Relaxed structures from a DFT study of these cases:
- tetrakis(dimethylamido)hafnium adsorbed on a full inhibitor layer of diethyl disulfide (bound by Et2S2 → 2 C2H5S*; 2.5 per nm²) on bare Ru(0001)
- the reaction Hf(NMe2)4 → C8H23HfN4* + H* (by C-H scission; Hf(NMe2)4 = tetrakis(dimethylamido)hafnium) at a full inhibitor layer of diethyl disulfide (bound by Et2S2 → 2 C2H5S*; 2.5 per nm²) on bare Ru(0001)
- the reaction [C2H5S]* + Hf(NMe2)4 → NMe2* + [C2H5S]Hf(NMe2)3 (Hf(NMe2)4 = tetrakis(dimethylamido)hafnium) at a full inhibitor layer of diethyl disulfide (bound by Et2S2 → 2 C2H5S*; 2.5 per nm²) on bare Ru(0001)
- the reaction Hf(NMe2)4 → Hf(NMe2)3* + NMe2* (Hf(NMe2)4 = tetrakis(dimethylamido)hafnium) at a full inhibitor layer of diethyl disulfide (bound by Et2S2 → 2 C2H5S*; 2.5 per nm²) on bare Ru(0001)
- tetrakis(dimethylamido)hafnium adsorbed on a full inhibitor layer of diethyl disulfide (bound by Et2S2 → 2 C2H5S*; 2.5 per nm²), less one molecule per cell, on bare Ru(0001)
- the reaction Hf(NMe2)4 → Hf(NMe2)3* + NMe2* (Hf(NMe2)4 = tetrakis(dimethylamido)hafnium) at a full inhibitor layer of diethyl disulfide (bound by Et2S2 → 2 C2H5S*; 2.5 per nm²), less one molecule per cell, on bare Ru(0001)
- the reaction Hf(NMe2)4 → C8H23HfN4* + H* (by C-H scission; Hf(NMe2)4 = tetrakis(dimethylamido)hafnium) at a full inhibitor layer of diethyl disulfide (bound by Et2S2 → 2 C2H5S*; 2.5 per nm²), less one molecule per cell, on bare Ru(0001)
- the reaction [C2H5S]* + Hf(NMe2)4 → NMe2* + [C2H5S]Hf(NMe2)3 (Hf(NMe2)4 = tetrakis(dimethylamido)hafnium) at a full inhibitor layer of diethyl disulfide (bound by Et2S2 → 2 C2H5S*; 2.5 per nm²), less one molecule per cell, on bare Ru(0001)

They can include metastable forms and reference structures, such as a clean host or a free molecule. Learned potentials proposed many of the starting structures, and made any amorphous part.

A slab (C24H64HfN4Ru100S8), relaxed in r2SCAN+rVV10 with the first 50 atoms held:
201
Lattice="13.485 0 0 -6.7425 11.6784 0 0 0 30" pbc="T T F"
Ru 0 1.557 6
Ru 2.697 1.557 6
Ru 5.394 1.557 6
Ru 8.091 1.557 6
Ru 10.788 1.557 6
Ru -1.349 3.893 6
Ru 1.348 3.893 6
Ru 4.045 3.893 6
Ru 6.742 3.893 6
Ru 9.439 3.893 6
Ru -2.697 6.229 6
Ru 0 6.229 6
Ru 2.697 6.229 6
Ru 5.394 6.229 6
Ru 8.091 6.229 6
Ru -4.046 8.564 6
Ru -1.349 8.564 6
Ru 1.348 8.564 6
Ru 4.045 8.564 6
Ru 6.742 8.564 6
Ru -5.394 10.9 6
Ru -2.697 10.9 6
Ru 0 10.9 6
Ru 2.697 10.9 6
Ru 5.394 10.9 6
Ru 1.348 0.779 8.126
Ru 4.045 0.779 8.126
Ru 6.742 0.779 8.126
Ru 9.439 0.779 8.126
Ru 12.136 0.779 8.126
Ru 0 3.114 8.126
Ru 2.697 3.114 8.126
Ru 5.394 3.114 8.126
Ru 8.091 3.114 8.126
Ru 10.788 3.114 8.126
Ru -1.349 5.45 8.126
Ru 1.348 5.45 8.126
Ru 4.045 5.45 8.126
Ru 6.742 5.45 8.126
Ru 9.439 5.45 8.126
Ru -2.697 7.786 8.126
Ru 0 7.786 8.126
Ru 2.697 7.786 8.126
Ru 5.394 7.786 8.126
Ru 8.091 7.786 8.126
Ru -4.046 10.121 8.126
Ru -1.349 10.121 8.126
Ru 1.348 10.121 8.126
Ru 4.045 10.121 8.126
Ru 6.742 10.121 8.126
Ru 2.703 1.559 10.234
Ru 5.402 1.559 10.245
Ru 6.736 3.904 10.238
Ru 9.432 3.895 10.233
Ru -2.693 6.229 10.222
Ru 2.691 6.221 10.241
Ru 8.087 6.232 10.223
Ru 4.043 8.572 10.238
Ru -5.398 10.904 10.248
Ru -0.002 10.896 10.23
Ru 2.704 10.905 10.247
Ru 10.803 1.542 10.26
Ru -0.012 1.551 10.257
Ru 8.085 1.558 10.25
Ru -1.341 3.893 10.258
Ru 1.354 3.885 10.25
Ru 4.045 3.885 10.255
Ru 0.009 6.222 10.266
Ru 5.4 6.24 10.256
Ru -4.042 8.557 10.251
Ru -1.344 8.564 10.256
Ru 1.344 8.559 10.255
Ru 6.739 8.569 10.258
Ru -2.697 10.897 10.255
Ru 5.398 10.923 10.256
Ru 1.347 0.786 12.298
Ru 4.046 0.795 12.307
Ru 6.729 0.785 12.321
Ru 9.443 0.812 12.319
Ru -0.004 3.143 12.272
Ru 8.123 3.095 12.31
Ru 10.805 3.115 12.285
Ru 2.708 3.152 12.34
Ru 5.43 3.155 12.337
Ru -1.348 5.42 12.331
Ru 4.043 5.438 12.268
Ru 6.739 5.455 12.329
Ru 9.434 5.468 12.266
Ru -2.689 7.801 12.319
Ru 2.734 7.808 12.298
Ru 5.402 7.774 12.302
Ru 8.069 7.822 12.309
Ru -4.015 10.092 12.303
Ru -1.372 10.111 12.321
Ru 1.349 10.128 12.311
Ru 4.041 10.138 12.306
Ru 6.765 10.105 12.316
Ru 12.18 0.813 12.409
Ru 1.357 5.46 12.351
Ru 0.022 7.734 12.352
S 2.688 1.504 14.02
S -2.799 6.19 14.031
S -0.052 10.877 14.019
S 3.872 8.731 14.122
S 9.273 2.254 14.178
S 7.882 9.23 14.224
S 6.112 4.318 14.287
S 1.018 6.691 14.307
N 12.389 0.99 14.481
H -0.679 3.064 14.595
H 4.538 6.084 14.916
H 5.238 10.677 14.993
C -0.856 2.167 15.21
H 3.884 4.467 15.202
H -0.688 5.202 15.228
H 6.117 7.9 15.182
H 7.214 1.716 15.26
C 4.77 5.092 15.315
H 1.83 9.026 15.309
H 1.541 4.029 15.402
H 8.875 5.553 15.436
C 5.422 11.666 15.413
H 7.702 7.184 15.464
C 7.133 8.109 15.52
H -2.25 9.548 15.478
C 8.236 1.757 15.638
C 0.194 5.694 15.639
C 2.866 9.128 15.633
C 9.929 5.725 15.661
H -0.817 8.567 15.717
H -3.538 11.65 15.749
C 2.929 1.028 15.792
H 4.849 2.021 15.812
C -0.458 10.691 15.822
H 8.559 0.743 15.89
H 0.042 2.06 15.887
H 11.727 2.437 15.857
H 10.371 4.761 15.915
H 3.071 10.174 15.87
H 11.253 0.228 16.072
C -1.323 9.475 16.053
H 6.318 11.54 16.117
H -0.956 11.62 16.1
C 1.206 4.706 16.194
H 1.954 1.119 16.276
H -3.624 7.771 16.313
H -0.124 6.413 16.402
H 3.06 7.151 16.422
H 0.496 10.631 16.351
C 3.973 1.9 16.457
H 8.018 3.706 16.519
H 2.084 5.222 16.587
H 3.57 2.894 16.659
C -3.339 6.794 16.706
C 8.367 2.713 16.802
C 5.248 5.168 16.754
H 6.126 5.815 16.833
C 3.199 8.178 16.761
C 7.157 8.709 16.907
H 0.785 4.112 17.013
H -2.292 6.851 17.009
H 6.474 9.559 16.986
H 5.531 4.18 17.125
H 4.233 8.291 17.098
H -1.566 9.376 17.117
H 9.4 2.79 17.154
H 8.161 9.042 17.178
H -1.32 4.221 17.32
H 4.299 1.469 17.41
H 4.47 5.57 17.411
H 7.751 2.363 17.639
H 9.538 6.595 17.596
H 6.84 7.966 17.647
H 2.534 8.337 17.617
Hf 12.344 1.181 17.83
H 9.673 0.491 17.989
H -5.614 10.951 18.087
H 10.678 4.64 18.175
H 2.901 10.412 18.194
H 2.546 0.295 18.328
C -1.831 4.153 18.282
C 3.259 11.347 18.637
C 1.54 0.072 18.705
N 0.685 1.244 18.681
N 11.493 2.779 18.712
N 4.706 11.352 18.797
H 2.228 2.647 19.003
H -1.251 4.738 19.011
H 4.854 9.32 19.342
C 1.27 2.332 19.44
H 0.603 3.194 19.458
H 2.753 11.481 19.604
C 5.153 10.315 19.699
H -5.093 11.363 19.729
H 9.68 3.108 19.751
H 6.238 10.328 19.796
C 10.696 2.726 19.925
H 10.627 1.708 20.303
H 1.465 2.029 20.479
H 11.15 3.349 20.709
H 4.719 10.449 20.7

A slab (C24H64HfN4Ru100S8), relaxed in r2SCAN+rVV10 with the first 50 atoms held:
201
Lattice="13.485 0 0 -6.7425 11.6784 0 0 0 30" pbc="T T F"
Ru 0 1.557 6
Ru 2.697 1.557 6
Ru 5.394 1.557 6
Ru 8.091 1.557 6
Ru 10.788 1.557 6
Ru -1.349 3.893 6
Ru 1.348 3.893 6
Ru 4.045 3.893 6
Ru 6.742 3.893 6
Ru 9.439 3.893 6
Ru -2.697 6.229 6
Ru 0 6.229 6
Ru 2.697 6.229 6
Ru 5.394 6.229 6
Ru 8.091 6.229 6
Ru -4.046 8.564 6
Ru -1.349 8.564 6
Ru 1.348 8.564 6
Ru 4.045 8.564 6
Ru 6.742 8.564 6
Ru -5.394 10.9 6
Ru -2.697 10.9 6
Ru 0 10.9 6
Ru 2.697 10.9 6
Ru 5.394 10.9 6
Ru 1.348 0.779 8.126
Ru 4.045 0.779 8.126
Ru 6.742 0.779 8.126
Ru 9.439 0.779 8.126
Ru 12.136 0.779 8.126
Ru 0 3.114 8.126
Ru 2.697 3.114 8.126
Ru 5.394 3.114 8.126
Ru 8.091 3.114 8.126
Ru 10.788 3.114 8.126
Ru -1.349 5.45 8.126
Ru 1.348 5.45 8.126
Ru 4.045 5.45 8.126
Ru 6.742 5.45 8.126
Ru 9.439 5.45 8.126
Ru -2.697 7.786 8.126
Ru 0 7.786 8.126
Ru 2.697 7.786 8.126
Ru 5.394 7.786 8.126
Ru 8.091 7.786 8.126
Ru -4.046 10.121 8.126
Ru -1.349 10.121 8.126
Ru 1.348 10.121 8.126
Ru 4.045 10.121 8.126
Ru 6.742 10.121 8.126
Ru 2.706 1.559 10.231
Ru 5.402 1.554 10.247
Ru 1.352 3.89 10.244
Ru 6.739 3.905 10.24
Ru 9.429 3.893 10.235
Ru -2.692 6.229 10.229
Ru 2.693 6.224 10.246
Ru 8.082 6.232 10.236
Ru 1.344 8.558 10.248
Ru 4.046 8.565 10.231
Ru -2.696 10.893 10.246
Ru -0.003 10.892 10.233
Ru 2.709 10.9 10.248
Ru 10.802 1.543 10.257
Ru -0.009 1.55 10.255
Ru 8.083 1.553 10.258
Ru -1.343 3.895 10.258
Ru 4.05 3.885 10.25
Ru 0.006 6.22 10.266
Ru 5.404 6.236 10.259
Ru -4.04 8.566 10.256
Ru -1.352 8.563 10.259
Ru 6.739 8.57 10.254
Ru -5.39 10.9 10.251
Ru 5.389 10.914 10.256
Ru 1.352 0.803 12.296
Ru 4.045 0.794 12.301
Ru 6.728 0.772 12.324
Ru 9.443 0.81 12.315
Ru -0.006 3.148 12.268
Ru 5.432 3.143 12.329
Ru 8.122 3.088 12.313
Ru 10.814 3.107 12.289
Ru 2.712 3.169 12.327
Ru -1.356 5.423 12.336
Ru 4.043 5.429 12.268
Ru 6.735 5.452 12.349
Ru 9.435 5.455 12.269
Ru 0.019 7.735 12.345
Ru -2.703 7.796 12.326
Ru 2.723 7.798 12.298
Ru 5.434 7.773 12.327
Ru 8.065 7.774 12.267
Ru -4.059 10.087 12.343
Ru -1.37 10.099 12.318
Ru 1.345 10.125 12.303
Ru 4.048 10.14 12.316
Ru 6.781 10.133 12.31
Ru 12.168 0.812 12.397
Ru 1.355 5.461 12.356
S 2.729 1.59 14.002
S 4.046 8.593 14.026
S -0.018 10.774 14.036
S -2.827 6.179 14.057
S 9.265 2.245 14.185
S 6.114 4.273 14.295
S 0.989 6.718 14.298
S -5.445 10.095 14.308
N 12.3 0.99 14.47
H -0.045 2.773 14.618
H 4.46 5.938 14.991
H 8.685 7.872 15.004
H 6.929 8.075 15.036
H 4.439 10.965 14.954
C -0.546 1.99 15.205
H 3.885 4.284 15.226
H -0.681 5.173 15.199
H 7.218 1.623 15.252
C 7.878 8.542 15.303
C 11.735 0.116 15.397
C 4.743 4.946 15.356
H -1.523 8.589 15.378
H 5.023 0.612 15.476
H 1.604 4.133 15.454
H 8.807 5.695 15.49
C 8.242 1.659 15.622
C 0.163 5.717 15.625
C 9.883 5.676 15.677
H 8.581 0.639 15.819
C 3.036 1.336 15.805
H 10.179 4.632 15.804
H 2.747 7.712 15.793
C 3.46 8.542 15.781
H -2.295 10.101 15.834
C -0.129 10.165 15.792
H 0.266 1.551 15.878
H 4.961 2.317 15.863
H -1.284 2.539 15.881
H 0.72 9.489 15.904
H 2.903 9.472 15.921
H 2.58 0.363 16.004
C -1.438 9.454 16.039
H 11.002 0.661 16.082
C 4.518 1.35 16.099
H 5.798 11.317 16.053
C 1.197 4.787 16.231
H 2.484 2.112 16.342
H -0.207 6.442 16.356
H 5.281 7.603 16.445
H 0.011 11.038 16.435
H 8.042 3.567 16.598
H -3.32 7.62 16.555
H 2.031 5.347 16.663
C 8.378 2.555 16.832
C 5.217 4.986 16.799
C -3.189 6.575 16.82
C 4.584 8.372 16.774
C 7.948 8.885 16.778
H 6.111 5.608 16.901
H 5.142 9.297 16.913
H 0.765 4.167 17.026
H -4.566 9.314 17.038
H 7.177 9.616 17.035
H -2.143 6.436 17.088
H -1.49 9.115 17.08
H 4.712 1.122 17.154
H 9.411 2.598 17.187
H 5.473 3.986 17.155
H -1.471 4.16 17.338
H 7.787 8 17.401
H 4.442 5.395 17.456
H 7.755 2.172 17.649
H 9.685 6.377 17.706
H 4.19 8.062 17.747
Hf 12.498 1.142 17.817
H 9.855 0.142 17.983
H -5.262 11.197 18.067
H 10.471 4.388 18.161
C -1.99 4.022 18.288
H 3.29 10.082 18.258
H 2.759 0.699 18.353
C 1.786 0.345 18.712
N 0.798 1.408 18.71
N 11.489 2.637 18.707
C 3.543 11.07 18.656
N 4.981 11.254 18.8
H -1.502 4.667 19.035
H 2.175 2.967 19.065
C 1.255 2.54 19.492
H 0.496 3.321 19.52
H 5.396 9.291 19.458
H 3.037 11.181 19.626
H -4.81 11.622 19.726
H 9.659 2.775 19.757
C 5.548 10.335 19.763
C 10.71 2.499 19.926
H 6.619 10.503 19.871
H 10.749 1.479 20.303
H 1.481 2.24 20.525
H 11.101 3.165 20.707
H 5.081 10.463 20.75

A slab (C16H40Ru100S8), relaxed in r2SCAN+rVV10 with the first 50 atoms held:
164
Lattice="13.485 0 0 -6.7425 11.6784 0 0 0 25" pbc="T T F"
Ru 0 1.557 6
Ru 2.697 1.557 6
Ru 5.394 1.557 6
Ru 8.091 1.557 6
Ru 10.788 1.557 6
Ru -1.349 3.893 6
Ru 1.348 3.893 6
Ru 4.045 3.893 6
Ru 6.742 3.893 6
Ru 9.439 3.893 6
Ru -2.697 6.229 6
Ru 0 6.229 6
Ru 2.697 6.229 6
Ru 5.394 6.229 6
Ru 8.091 6.229 6
Ru -4.046 8.564 6
Ru -1.349 8.564 6
Ru 1.348 8.564 6
Ru 4.045 8.564 6
Ru 6.742 8.564 6
Ru -5.394 10.9 6
Ru -2.697 10.9 6
Ru 0 10.9 6
Ru 2.697 10.9 6
Ru 5.394 10.9 6
Ru 1.348 0.779 8.126
Ru 4.045 0.779 8.126
Ru 6.742 0.779 8.126
Ru 9.439 0.779 8.126
Ru 12.136 0.779 8.126
Ru 0 3.114 8.126
Ru 2.697 3.114 8.126
Ru 5.394 3.114 8.126
Ru 8.091 3.114 8.126
Ru 10.788 3.114 8.126
Ru -1.349 5.45 8.126
Ru 1.348 5.45 8.126
Ru 4.045 5.45 8.126
Ru 6.742 5.45 8.126
Ru 9.439 5.45 8.126
Ru -2.697 7.786 8.126
Ru 0 7.786 8.126
Ru 2.697 7.786 8.126
Ru 5.394 7.786 8.126
Ru 8.091 7.786 8.126
Ru -4.046 10.121 8.126
Ru -1.349 10.121 8.126
Ru 1.348 10.121 8.126
Ru 4.045 10.121 8.126
Ru 6.742 10.121 8.126
Ru 2.696 1.558 10.228
Ru 10.801 1.555 10.243
Ru -1.332 3.902 10.245
Ru 1.359 3.883 10.247
Ru 4.041 3.89 10.236
Ru 6.753 3.891 10.225
Ru -2.686 6.227 10.231
Ru 2.691 6.224 10.244
Ru 5.406 6.235 10.242
Ru 8.09 6.222 10.227
Ru 4.056 8.568 10.229
Ru 6.752 8.567 10.246
Ru -5.397 10.902 10.248
Ru -0.004 10.894 10.235
Ru 2.702 10.889 10.248
Ru 5.394 10.913 10.242
Ru -0.003 1.552 10.255
Ru 5.398 1.558 10.26
Ru 8.092 1.573 10.27
Ru 9.424 3.879 10.259
Ru 0.006 6.225 10.268
Ru -4.04 8.555 10.251
Ru -1.346 8.563 10.257
Ru 1.34 8.561 10.254
Ru -2.696 10.902 10.263
Ru 1.304 0.783 12.332
Ru 4.047 0.784 12.326
Ru 6.723 0.763 12.319
Ru 9.492 0.767 12.3
Ru 12.183 0.768 12.301
Ru -0.012 3.118 12.278
Ru 5.379 3.12 12.303
Ru 10.846 3.084 12.319
Ru 2.707 3.159 12.338
Ru -1.35 5.418 12.335
Ru 4.026 5.423 12.269
Ru 6.748 5.497 12.305
Ru 9.464 5.496 12.274
Ru -2.695 7.8 12.328
Ru 2.722 7.796 12.29
Ru 5.415 7.758 12.305
Ru 8.087 7.812 12.33
Ru -4.025 10.098 12.275
Ru -1.358 10.111 12.327
Ru 1.352 10.122 12.316
Ru 6.788 10.134 12.334
Ru 4.066 10.152 12.323
Ru 1.365 5.461 12.354
Ru 0.029 7.73 12.351
Ru 8.113 3.097 12.581
S 2.595 1.608 14.028
S 6.55 4.04 14.006
S 4.078 8.572 13.986
S -0.05 10.9 14.032
S 9.665 2.199 14.051
S -2.79 6.222 14.091
S 1.034 6.739 14.298
S 7.542 9.033 14.295
H -3.647 9.932 14.601
H -0.321 4.916 15.162
C -4.58 9.919 15.19
H 9.289 4.72 15.258
H -4.932 10.945 15.28
H 8.817 6.397 15.548
H 11.748 0.906 15.571
H 1.302 2.763 15.647
C 9.659 5.7 15.556
C 0.087 5.828 15.601
H -1.479 8.879 15.593
H 4.647 5.441 15.669
H 6.138 6.371 15.738
H 2.178 9.886 15.726
C 2.089 2.017 15.768
C 6.435 4.238 15.838
C 3.887 8.584 15.813
C -0.546 10.807 15.811
C 9.884 1.963 15.868
H 11.936 2.627 15.883
H -0.742 6.472 15.891
H -1.469 11.391 15.862
H 3.348 7.662 16.048
H 3.706 10.718 15.996
H 9.266 1.102 16.13
H 3.7 3.401 16.06
C 5.634 5.488 16.139
H 0.19 8.804 16.149
H 1.657 1.11 16.197
C 11.356 1.743 16.156
H 5.972 3.323 16.21
H 7.456 4.304 16.215
H 4.901 8.538 16.215
C -0.742 9.367 16.236
C 3.135 9.823 16.247
H 9.493 2.852 16.367
H 1.898 4.998 16.437
H -3.887 8.295 16.433
H 0.234 11.315 16.385
C -4.336 9.281 16.543
H 4.043 1.768 16.646
C 3.268 2.532 16.559
C 1.016 5.551 16.767
H -2.297 4.912 16.869
C -3.096 5.655 16.88
H -2.654 6.62 17.14
H -5.273 9.172 17.095
H -3.654 9.895 17.138
H 11.506 1.531 17.219
H 5.499 5.609 17.218
H 1.358 6.481 17.227
H -1.085 9.319 17.274
H 2.956 9.805 17.326
H 0.508 4.959 17.535
H 2.96 2.828 17.566
H 9.688 5.388 17.678

A slab (C16H41NRu100S7), relaxed in r2SCAN+rVV10 with the first 50 atoms held:
165
Lattice="13.485 0 0 -6.7425 11.6784 0 0 0 30" pbc="T T F"
Ru 0 1.557 6
Ru 2.697 1.557 6
Ru 5.394 1.557 6
Ru 8.091 1.557 6
Ru 10.788 1.557 6
Ru -1.349 3.893 6
Ru 1.348 3.893 6
Ru 4.045 3.893 6
Ru 6.742 3.893 6
Ru 9.439 3.893 6
Ru -2.697 6.229 6
Ru 0 6.229 6
Ru 2.697 6.229 6
Ru 5.394 6.229 6
Ru 8.091 6.229 6
Ru -4.046 8.564 6
Ru -1.349 8.564 6
Ru 1.348 8.564 6
Ru 4.045 8.564 6
Ru 6.742 8.564 6
Ru -5.394 10.9 6
Ru -2.697 10.9 6
Ru 0 10.9 6
Ru 2.697 10.9 6
Ru 5.394 10.9 6
Ru 1.348 0.779 8.126
Ru 4.045 0.779 8.126
Ru 6.742 0.779 8.126
Ru 9.439 0.779 8.126
Ru 12.136 0.779 8.126
Ru 0 3.114 8.126
Ru 2.697 3.114 8.126
Ru 5.394 3.114 8.126
Ru 8.091 3.114 8.126
Ru 10.788 3.114 8.126
Ru -1.349 5.45 8.126
Ru 1.348 5.45 8.126
Ru 4.045 5.45 8.126
Ru 6.742 5.45 8.126
Ru 9.439 5.45 8.126
Ru -2.697 7.786 8.126
Ru 0 7.786 8.126
Ru 2.697 7.786 8.126
Ru 5.394 7.786 8.126
Ru 8.091 7.786 8.126
Ru -4.046 10.121 8.126
Ru -1.349 10.121 8.126
Ru 1.348 10.121 8.126
Ru 4.045 10.121 8.126
Ru 6.742 10.121 8.126
Ru 2.696 1.554 10.229
Ru 5.392 1.566 10.247
Ru 10.801 1.551 10.244
Ru -1.327 3.895 10.233
Ru 1.351 3.88 10.232
Ru 4.045 3.897 10.23
Ru 6.747 3.892 10.222
Ru -2.695 6.227 10.236
Ru 2.694 6.231 10.248
Ru -4.037 8.563 10.24
Ru 4.062 8.582 10.243
Ru 6.734 8.56 10.239
Ru -5.39 10.905 10.244
Ru 0.004 10.894 10.236
Ru -0.002 1.551 10.254
Ru 8.093 1.583 10.271
Ru 9.425 3.884 10.273
Ru -0.001 6.218 10.252
Ru 5.395 6.245 10.253
Ru 8.087 6.212 10.254
Ru -1.351 8.568 10.262
Ru 1.361 8.569 10.254
Ru -2.69 10.903 10.26
Ru 2.71 10.877 10.267
Ru 5.378 10.896 10.253
Ru 6.723 0.75 12.289
Ru 1.329 0.808 12.34
Ru 4.044 0.785 12.317
Ru 9.476 0.757 12.293
Ru 12.186 0.783 12.285
Ru -0.012 3.127 12.277
Ru 2.708 3.123 12.303
Ru 5.368 3.101 12.298
Ru 10.833 3.071 12.305
Ru -1.334 5.412 12.329
Ru 1.359 5.442 12.325
Ru 4.039 5.452 12.278
Ru 6.72 5.513 12.33
Ru 9.445 5.475 12.32
Ru -2.682 7.789 12.32
Ru 0.009 7.771 12.303
Ru 2.722 7.752 12.319
Ru 5.382 7.754 12.291
Ru 8.073 7.784 12.314
Ru -4.055 10.094 12.308
Ru -1.364 10.12 12.332
Ru 1.355 10.121 12.318
Ru 6.76 10.129 12.297
Ru 4.056 10.128 12.453
Ru 8.14 3.092 12.57
S 6.558 3.991 13.99
S -2.683 6.249 14.031
S -5.395 9.351 14.05
S 2.55 1.69 14.106
S 9.674 2.278 14.104
S 1.457 6.918 14.084
S -0.021 10.957 14.052
H 12.508 0.03 14.447
N 4.17 10.31 14.417
H 2.523 9.109 14.89
H 3.702 5.205 15.015
C 5.042 11.214 15.116
H 1.1 3.194 15.247
H -1.634 3.856 15.346
H 4.174 6.885 15.295
C 3.224 9.785 15.368
H -2.894 9.311 15.535
H 11.199 0.308 15.639
C 1.865 2.513 15.631
H -3.423 10.976 15.63
H 8.125 5.688 15.721
C 3.568 6.064 15.687
H 5.731 0.602 15.759
H 7.507 0.639 15.83
C 9.956 2.946 15.815
C 6.622 4.144 15.831
C 2.111 6.451 15.757
H -0.978 7.813 15.786
H 2.654 10.61 15.828
C -0.11 11.662 15.764
H 9.394 3.879 15.851
H 6.492 6.293 15.892
C -2.712 6.531 15.861
C -5.018 9.548 15.851
H 5.633 10.678 15.879
H 11.99 2.227 15.996
H 2.689 3.101 16.043
H -3.481 7.288 16.015
H 0.538 0.904 16.15
C 11.432 3.16 16.078
H 1.486 5.625 16.099
C -3.584 9.982 16.052
H 7.234 3.313 16.185
H 5.595 3.991 16.167
C 7.17 5.502 16.217
H -0.637 6.149 16.245
H 3.746 9.258 16.186
H -5.728 10.285 16.228
H -3.04 5.601 16.326
H 8.239 8.582 16.31
C -1.353 6.962 16.359
H 1.941 7.317 16.401
H 9.509 2.228 16.507
C 1.311 1.514 16.621
H 3.937 5.791 16.682
H -1.006 9.962 16.74
H 0.757 9.969 16.793
C -0.131 10.601 16.843
H 2.09 0.849 16.998
H -1.904 3.561 17.086
H -3.339 9.999 17.12
H 7.308 5.571 17.301
H -1.402 7.239 17.417
H 0.862 2.03 17.475
H -0.163 11.067 17.832

A molecule (C8H23HfN3S), relaxed in r2SCAN+rVV10:
36
C8H23HfN3S
C -1.245 -0.148 -4.058
C -0.211 -0.517 -3.009
S 0.432 0.989 -2.16
H -2.103 0.344 -3.599
H -1.595 -1.043 -4.58
H -0.821 0.537 -4.794
H -0.649 -1.197 -2.274
H 0.641 -1.023 -3.465
Hf 0.253 0.314 0.203
C -0.685 2.6 2.236
N 0.254 1.968 1.341
C 1.478 2.73 1.169
H -0.259 2.729 3.241
H -0.978 3.596 1.875
H -1.586 1.993 2.328
H 2.161 2.218 0.475
H 2.018 2.858 2.118
H 1.285 3.726 0.749
C -2.665 -0.055 0.003
N -1.457 -0.724 0.453
C -1.715 -2.062 0.935
H -3.398 0.05 0.815
H -3.152 -0.602 -0.817
H -2.436 0.95 -0.37
H -0.787 -2.532 1.261
H -2.409 -2.056 1.787
H -2.166 -2.693 0.155
C 2.01 -2.039 -0.069
N 1.769 -0.887 0.779
C 2.75 -0.763 1.831
H 1.968 -2.978 0.501
H 1.254 -2.106 -0.861
H 2.991 -1.988 -0.563
H 2.54 0.114 2.446
H 2.747 -1.643 2.489
H 3.769 -0.662 1.428
